* coesite (silicon(IV) oxide) in C2/c, no. 15, -1% biaxial strain in the (100) plane: non-SCC DFTB (tight binding) E(ε) − E(0) 1.217 meV atom⁻¹, half-trace of the in-plane stress tensor (compression negative) -1.737 GPa
* 2H-CuO2Y in P63/mmc, no. 194, -4.5% biaxial strain in the (0001) plane, other dimensions held: PET-OMat-S (machine-learned potential) E(ε) − E(0) 53.09 meV atom⁻¹, half-trace of the in-plane stress tensor (compression negative) -13.26 GPa